With rev-vdW-DF2, we obtain for MoO2Br2* → MoOBr2* + O* on Mo(321) already carrying 16.2 × 10¹⁴ B adatoms/cm² (simulation cell of 1.11 nm² in the surface plane) (remark: this method missed its lab check on clean surfaces' barriers; the barrier may be too high, as the path starts above the reactants' lowest state; the surface itself rearranges; the layer rearranges into a higher form than its reference, and a lower one may exist; the search may have missed a lower arrangement of the layer; a lower path, on which other bonds change too, may exist; further bonds break past the saddle) an apparent activation energy relative to the gas-phase reactant of -2.55 eV and a transition-state energy relative to that on the clean surface, both referenced to the gas phase of 3.70 eV. With rev-vdW-DF2, we obtain for the reaction Ru(Me-amd)2(CO)2* → Ru(CH3NC(CH3)NCH2)(Me-amd)(CO)2* + H* on Ru(10-15) precovered with 5.9 CO per nm² (1.69 nm² cell, Me-amd: N,N'-dimethylacetamidinate) (remark: this method missed its lab check on clean surfaces' barriers; any barrier to entering the layer is left out) an apparent activation energy relative to the gas-phase reactant of -4.37 eV. Calculations on Ir(CH2CHCH2)3(a) → Ir(CH2CHCH2)2(a) + CH2CHCH2(a) on Ir(111) precovered with 3.7 × 10¹⁴ NH/cm² (simulation cell of 1.61 nm² in the surface plane) with rev-vdW-DF2 (remark: this method missed its lab check on clean surfaces' barriers; counts from the reactant's rearranged layer; the top may be too high, as its layer is in a higher form than the reactant's; the search may have missed a lower arrangement of the layer; any barrier to entering the layer is left out; DFT didn't follow the whole path; the saddle is mainly another motion than the bond's breaking) yield an apparent activation energy relative to the gas-phase reactant of 0.10 eV. With RPBE//rev-vdW-DF2, we obtain for N2H4* → NH2NH* + H* on Rh(211) already carrying 5.6 × 10¹⁴ Cl adatoms/cm² (simulation cell of 1.07 nm² in the surface plane) (remark: the layer rearranges into a higher form than its reference, and a lower one may exist; any barrier to entering the layer is left out) an apparent activation energy relative to the gas-phase reactant of 0.39 eV.